DFT results

Within DFT-PBEsol, the TaMn₅Al₄ (1 1 0) surface (P4/mmm) (8.4 Å film) is found to have a mean distance to the nearest neighbour of 2.532 Å, a distance between the film's outermost nuclei of 6.928 Å and a shortest distance between two atoms of 2.501 Å.

Within DFT-PBEsol, NbIr₅Ga₄ (P4/mmm) (remark: without LO-TO splitting) is found to have a highest zone-center phonon of 260 cm-1.